With DD-PBE0, we obtain for self-trapped holes (a peroxide at charge +2) in amorphous Ga-Zn oxide (Ga:Zn = 1:2) (remark: a learned potential made the glass; not checked against measurements, and a related check on crystals missed) a standard deviation over sites at the top of the valence band of the transition level (+2/0) of 0.28 eV and a standard deviation over sites at the top of the valence band of the transition level above valence band (+2/0) of 0.30 eV.